Simulation summary

CHC(CF₃)O* → CC(CF₃)O* + H* on Rh(111) / harmonic transition-state theory on r2SCAN+rVV10//rev-vdW-DF2 (remark: the same calculation in rev-vdW-DF2 missed its lab check on barriers; the slab's lower magnetic state isn't used) / decadic logarithm of the forward rate coefficient in s⁻¹ at 200 °C: 8.7 / decadic logarithm of the forward rate coefficient in s⁻¹ at 300 °C: 9.4 / decadic logarithm of the forward rate coefficient in s⁻¹ at 400 °C: 10.0 / log₁₀(k_−1/s⁻¹), reverse step, per site with θ = 1 for each reacting adsorbate, T = 300 °C: 7.8
CH₂NH_ads → CHNH_ads + H_ads on silicon-terminated Mo₅Si₃(110) / harmonic transition-state theory on RPBE//rev-vdW-DF2 / decadic logarithm of the forward rate coefficient in s⁻¹ at 200 °C: 2.1 / decadic logarithm of the forward rate coefficient in s⁻¹ at 300 °C: 4.1 / decadic logarithm of the forward rate coefficient in s⁻¹ at 400 °C: 5.5 / log₁₀(k_−1/s⁻¹), reverse step, per site with θ = 1 for each reacting adsorbate, T = 300 °C: 4.9 / log10 of the reactive sticking coefficient at 300 °C: -2.7
reaction Co(EtCp)2* + O* → Co(cyclo[C(CHCH3)CHCHCHCH])(EtCp)* + OH* on Co(0001) / harmonic transition-state theory on optB88-vdW//rev-vdW-DF2 (remark: the same calculation in rev-vdW-DF2 missed its lab check on barriers; no saddle, and the path may rise further) / log10 of the forward rate constant in site⁻¹ s⁻¹ at 200 °C and unit coverages: 3.2 / log10 of the forward rate constant in site⁻¹ s⁻¹ at 300 °C and unit coverages: 4.8 / log10 of the forward rate constant in site⁻¹ s⁻¹ at 400 °C and unit coverages: 6.0 / log₁₀(k_−1/s⁻¹), reverse step, per site with θ = 1 for each reacting adsorbate, T = 300 °C: 2.3
reaction Ir(EtCp)(chd)* + O* → Ir(cyclo[CH2CHCHCHCHCH])(EtCp)* + OH* on Ir(111), chd: 1,3-cyclohexadiene / harmonic transition-state theory on r2SCAN+rVV10//rev-vdW-DF2 (remark: the same calculation in rev-vdW-DF2 missed its lab check on barriers) / log10 of the forward rate constant in site⁻¹ s⁻¹ at 200 °C and unit coverages: -1.4 / log10 of the forward rate constant in site⁻¹ s⁻¹ at 300 °C and unit coverages: 1.4 / log10 of the forward rate constant in site⁻¹ s⁻¹ at 400 °C and unit coverages: 3.3 / log₁₀(k_−1/s⁻¹), reverse step, per site with θ = 1 for each reacting adsorbate, T = 300 °C: -21.1
the reaction Ta(N(CH3)2)N* → Ta(N(CH3)2)* + N* on N-terminated ε-TaN(10-11) / harmonic transition-state theory on RPBE//rev-vdW-DF2 (remark: the saddle has no imaginary mode on a rigid slab) / decadic logarithm of the forward rate coefficient in s⁻¹ at 200 °C: -5.5 / decadic logarithm of the forward rate coefficient in s⁻¹ at 300 °C: -2.3 / decadic logarithm of the forward rate coefficient in s⁻¹ at 400 °C: -0.1 / log₁₀(k_−1/s⁻¹), reverse step, per site with θ = 1 for each reacting adsorbate, T = 300 °C: 4.7
reaction CH3OH* → CH3* + OH* on Ru(0001) precovered with 1.9 (EtCp) per nm², slab cell with a surface area of 1.59 nm² / harmonic transition-state theory on RPBE//rev-vdW-DF2 (remark: a structure isn't fully relaxed) / decadic logarithm of the forward rate coefficient in s⁻¹ at 200 °C: -4.9 / decadic logarithm of the forward rate coefficient in s⁻¹ at 300 °C: -1.7 / decadic logarithm of the forward rate coefficient in s⁻¹ at 400 °C: 0.6 / log₁₀(k_−1/s⁻¹), reverse step, per site with θ = 1 for each reacting adsorbate, T = 300 °C: -2.0 / log10 of the reactive sticking probability at 300 °C, assuming no blocking by the layer: -17.5
the reaction HCl* → Cl* + H* on Al/Ir-terminated IrAl(110) / harmonic transition-state theory on r2SCAN+rVV10//rev-vdW-DF2 (remark: the same calculation in rev-vdW-DF2 missed its lab check on barriers; the saddle is mainly another motion than the bond's breaking) / decadic logarithm of the forward rate coefficient in s⁻¹ at 200 °C: 12.1 / decadic logarithm of the forward rate coefficient in s⁻¹ at 300 °C: 12.1 / decadic logarithm of the forward rate coefficient in s⁻¹ at 400 °C: 12.1 / log₁₀(k_−1/s⁻¹), reverse step, per site with θ = 1 for each reacting adsorbate, T = 300 °C: -1.0 / log10 of the reactive sticking coefficient at 300 °C: -0.1
the reaction SiCl3F* → SiCl2F* + Cl* on Si-terminated CoSi2(111) / harmonic transition-state theory on optB88-vdW//rev-vdW-DF2 (remark: the same calculation in rev-vdW-DF2 missed its lab check on barriers) / decadic logarithm of the forward rate coefficient in s⁻¹ at 200 °C: 0.0 / decadic logarithm of the forward rate coefficient in s⁻¹ at 300 °C: 2.2 / decadic logarithm of the forward rate coefficient in s⁻¹ at 400 °C: 3.7 / log₁₀(k_−1/s⁻¹), reverse step, per site with θ = 1 for each reacting adsorbate, T = 300 °C: -3.2 / log10 of the reactive sticking coefficient at 300 °C: -10.0
SiHBr* → SiH* + Br* on Mo(321) / harmonic transition-state theory on RPBE//rev-vdW-DF2 (remark: no saddle, as the path falls straight to the products) / decadic logarithm of the forward rate coefficient in s⁻¹ at 200 °C: 10.9 / decadic logarithm of the forward rate coefficient in s⁻¹ at 300 °C: 11.1 / decadic logarithm of the forward rate coefficient in s⁻¹ at 400 °C: 11.3 / log₁₀(k_−1/s⁻¹), reverse step, per site with θ = 1 for each reacting adsorbate, T = 300 °C: 0.9
loss of one H atom from adsorbed NH₃ to the Al/Sc-terminated Al₃Sc(111) surface, leaving NH₂* and H* / harmonic transition-state theory on optB88-vdW//rev-vdW-DF2 (remark: the same calculation in rev-vdW-DF2 missed its lab check on barriers) / decadic logarithm of the forward rate coefficient in s⁻¹ at 200 °C: 0.4 / decadic logarithm of the forward rate coefficient in s⁻¹ at 300 °C: 2.4 / decadic logarithm of the forward rate coefficient in s⁻¹ at 400 °C: 3.8 / log₁₀(k_−1/s⁻¹), reverse step, per site with θ = 1 for each reacting adsorbate, T = 300 °C: -1.9 / log10 of the reactive sticking coefficient at 300 °C: -4.2
surface reaction BC(ads) → B(ads) + C(ads) on Al₃Ta(110) with Al termination / harmonic transition-state theory on rev-vdW-DF2 (remark: this method missed its lab check on barriers) / decadic logarithm of the forward rate coefficient in s⁻¹ at 200 °C: -9.6 / decadic logarithm of the forward rate coefficient in s⁻¹ at 300 °C: -5.6 / decadic logarithm of the forward rate coefficient in s⁻¹ at 400 °C: -2.9 / log₁₀(k_−1/s⁻¹), reverse step, per site with θ = 1 for each reacting adsorbate, T = 300 °C: 8.8
dissociation of CH₂CCC* into CH₂C* and C2* on the Ni/Si-terminated NiSi(111) surface precovered with 13.0 Si atoms per nm², slab cell with a surface area of 1.16 nm² / harmonic transition-state theory on rev-vdW-DF2 (remark: this method missed its lab check on clean surfaces' barriers; the surface itself rearranges) / decadic logarithm of the forward rate coefficient in s⁻¹ at 200 °C: -1.6 / decadic logarithm of the forward rate coefficient in s⁻¹ at 300 °C: 1.1 / decadic logarithm of the forward rate coefficient in s⁻¹ at 400 °C: 3.1 / log₁₀(k_−1/s⁻¹), reverse step, per site with θ = 1 for each reacting adsorbate, T = 300 °C: 3.6
decomposition of adsorbed SiCl₃F to adsorbed SiCl₂F and adsorbed Cl on the silicon-terminated (101̄1) face of hexagonal MoSi₂ / harmonic transition-state theory on optB88-vdW//rev-vdW-DF2 (remark: the same calculation in rev-vdW-DF2 missed its lab check on barriers) / decadic logarithm of the forward rate coefficient in s⁻¹ at 200 °C: 3.1 / decadic logarithm of the forward rate coefficient in s⁻¹ at 300 °C: 4.7 / decadic logarithm of the forward rate coefficient in s⁻¹ at 400 °C: 5.8 / log₁₀(k_−1/s⁻¹), reverse step, per site with θ = 1 for each reacting adsorbate, T = 300 °C: -1.6 / log10 of the reactive sticking coefficient at 300 °C: -7.3
decomposition of SiF₃N(CH₃)₂* into N(CH₃)₂* + SiF₃* on the Si-terminated (021) facet of TiSi₂ in the C49 structure (cell axes a < c < b) / harmonic transition-state theory on r2SCAN+rVV10//rev-vdW-DF2 (remark: the same calculation in rev-vdW-DF2 missed its lab check on barriers; DFT didn't follow the whole path) / decadic logarithm of the forward rate coefficient in s⁻¹ at 200 °C: 4.2 / decadic logarithm of the forward rate coefficient in s⁻¹ at 300 °C: 5.3 / decadic logarithm of the forward rate coefficient in s⁻¹ at 400 °C: 6.1 / log₁₀(k_−1/s⁻¹), reverse step, per site with θ = 1 for each reacting adsorbate, T = 300 °C: -0.8 / log10 of the reactive sticking coefficient at 300 °C: -7.3
CH₃NC(CH₃)NC* fragmentation step giving CH₃CNCH₃* + CN* on a NiAl(110) slab with an Al/Ni mixed termination / harmonic transition-state theory on RPBE//rev-vdW-DF2 / decadic logarithm of the forward rate coefficient in s⁻¹ at 200 °C: 0.6 / decadic logarithm of the forward rate coefficient in s⁻¹ at 300 °C: 2.7 / decadic logarithm of the forward rate coefficient in s⁻¹ at 400 °C: 4.2 / log₁₀(k_−1/s⁻¹), reverse step, per site with θ = 1 for each reacting adsorbate, T = 300 °C: 7.0
dissociation of adsorbed CH₃CHCH₂ into CH₂CHCH₂* and H* on Al-terminated θ-CuAl₂(001) / harmonic transition-state theory on optB88-vdW//rev-vdW-DF2 (remark: the same calculation in rev-vdW-DF2 missed its lab check on barriers) / decadic logarithm of the forward rate coefficient in s⁻¹ at 200 °C: 0.8 / decadic logarithm of the forward rate coefficient in s⁻¹ at 300 °C: 2.9 / decadic logarithm of the forward rate coefficient in s⁻¹ at 400 °C: 4.4 / log₁₀(k_−1/s⁻¹), reverse step, per site with θ = 1 for each reacting adsorbate, T = 300 °C: 3.7 / log10 of the reactive sticking coefficient at 300 °C: -4.8